Calculated properties

Formula	Space group	Theory	ΔE_f [eV/atom]	measured
C1 Pt1 Zr3	Cmcm, #63	r2SCAN meta-GGA	-0.95	-
Ti4MoSe4	I4/m	r2SCAN meta-GGA	-1.12	-
Pd2 Sc7 Se2	Imm2, #44	r2SCAN meta-GGA	-1.02	-
Sc2TiAs3	I4/mmm	r2SCAN meta-GGA	-1.36	-
Ag3 Cu1 F7	Cm, #8	r2SCAN meta-GGA	-1.41	-
FrCm2Cl8	Cmmm, #65	r2SCAN+rVV10	-2.35	-
Cs1 F5 Pu1	C2/c, #15	r2SCAN+U	-3.61	-
Ag1 Cu2 Se1 Te1	P21/m, #11	r2SCAN meta-GGA	-0.10	-
LaPt4Zn	F-43m	r2SCAN meta-GGA	-0.83	-
CrAsTe	P213	r2SCAN meta-GGA	-0.34	-
P4 Sc1 Y2 Zr1	P2/m, #10	r2SCAN meta-GGA	-1.75	-
B2 Li4 O6 V1	Pnnm, #58	r2SCAN+U	-2.46	-
Tl2BiU3O12	R-3m	r2SCAN meta-GGA	-2.46	-
Mo6 Nb1 Ta5	Immm, #71	r2SCAN meta-GGA	-0.19	-
Ru1 Ta3 V1	C2/m, #12	r2SCAN meta-GGA	-0.23	-
C2 N1 O3 Y6	C2/m, #12	r2SCAN meta-GGA	-2.20	-
Ni5 P2	P63cm, #185	r2SCAN meta-GGA	-0.46	Ni5 P2 (phase not stated): formation enthalpy -436 kJ/mol (298 K)
Ca2PdGa2	C2/m	r2SCAN meta-GGA	-0.66	-
F8 Ge1 Ra2	C2/m, #12	r2SCAN meta-GGA	-3.53	-
Fe2 Ir1 Rh9	P4/mmm, #123	r2SCAN meta-GGA	-0.07	-
Mg2Ni3Si5	Cmc21	r2SCAN meta-GGA	-0.29	-
Cs3BaCa2H9	P-3m1	r2SCAN meta-GGA	-0.47	-
Mn2 Mo1 P4 W1	P-6m2, #187	r2SCAN meta-GGA	-0.57	-
Er2Te5O13	P-1	r2SCAN+rVV10	-1.94	-